DFT results

Compound & Symmetry & System & Theory & Remark & Result \\
\hline
monoclinic zirconium oxide & P21/c, #14 & Sr dopant on a Zr site (SrZr), charge -1, spin 1/2, about C1 symmetry, nucleus: Zr with 7 O at 2.03 to 2.32 Å, 3.92 Å from the atom with the most spin & DD-PBE0 on HSE06 geometries & this charge is never the stable one; the sign means little, as η is near 1 & ⁹¹Zr nuclear quadrupole coupling constant (NQCC) -21.4 MHz \\
HZO & Pc, #7 & Al–Si defect pair (AlHf–SiHf), polar orthorhombic phase, Hf and Zr in alternate (001) planes, charge 0, spin 1/2, about C1 symmetry, nucleus: Zr with 7 O at 2.05 to 2.32 Å, 3.44 Å from the atom with the most spin & r2SCAN on HSE06 geometries & a lower, rearranged state exists & ⁹¹Zr nuclear quadrupole coupling constant (NQCC) -21.9 MHz; ∫(ρ↑ − ρ↓) dV over the atom's Voronoi cell -0.001 electrons \\